Compound; Symmetry; Case; Functional; Result
rhombohedral Rh6LiB; R-3, no. 148; -; r2SCAN; "calculated density 10.25 g/cm3; energy above the convex hull of competing phases 121 meV/atom; energy of cohesion 5.16 eV per atom; N(E_F) 1.26 per eV per atom"
orthorhombic Al2NiLaH; Cmcm, no. 63; non-spin-polarized; r2SCAN; "calculated density 5.29 g/cm3; energy of cohesion 4.18 eV per atom; N(E_F) 0.25 per eV per atom"
hexagonal Bi2Ni2Sb; P6_3/mmc, no. 194; -; r2SCAN; "calculated density 10.06 g/cm3; energy above the convex hull of competing phases 8 meV/atom; energy of cohesion 3.38 eV per atom; N(E_F) 0.36 per eV per atom"
hexagonal AgGdGe; P-62m, no. 189; -; r2SCAN; "calculated density 8.86 g/cm3; energy of cohesion 4.26 eV per atom"
monoclinic lithium antimonate (LiSbO3); C2/c, no. 15; -; r2SCAN; "calculated density 5.07 g/cm3; energy above the convex hull of competing phases 16 meV/atom; energy of cohesion 4.37 eV per atom"
Sc3Zr(BO3)4; R32; -; PBE; "calculated density 3.61 g/cm3; energy above the convex hull of competing phases 131 meV/atom; energy of cohesion 6.89 eV per atom; N(E_F) 0.27 per eV per atom"
trigonal V2FeAg2RbO8; P-3, no. 147; -; r2SCAN+U; "calculated density 5.07 g/cm3; energy above the convex hull of competing phases -12 meV/atom"
BiSn2S2Br3; Cmcm; -; r2SCAN+rVV10; "calculated density 5.62 g/cm3; energy above the convex hull of competing phases 44 meV/atom; energy of cohesion 3.15 eV per atom"